{"compound": "baddeleyite-type hafnium oxide", "system": "(Si_Hf–Nb_Hf) defect complex, charge -2, spin 1/2, about C1 symmetry, nucleus: Hf with 7 O at 2.04 to 2.23 Å, 5.21 Å from the atom with the most spin", "method": "PBEsol on HSE06 geometries", "remark": "hardly checked against measurements for such a metal; may be spin-contaminated; the isotropic part lacks core polarization", "¹⁷⁷Hf Fermi contact hyperfine interaction [MHz]": -15.3, "dipolar ¹⁷⁷Hf hyperfine coupling constant T (A∥ = a_iso + 2T) [MHz]": -0.89}